4H-SiC in P63mc, Be on C's site, 4H polytype, quasi-cubic (k) C site, charge +4, Be relaxed off the site, like an interstitial beside a vacancy | HSE06 (partly with r²SCAN force constants) + T-matrix (remark: not checked against measurements; the defect's scattering is probably a little low; a weak resonance can come from the cell's size; from a small supercell, whose images affect the defect strongly) | ν_res for phonon scattering 4.5 THz